| Formula | Symmetry | Case | Method | Remark | E(0/+1) - E_VBM [eV] | E_CBM - E(0/+1) [eV] |
|---|---|---|---|---|---|---|
| CaAu2O4 | #88 | H_{i} | DFT-HSE06 | further charges may be stable | 2.32 | 1.03 |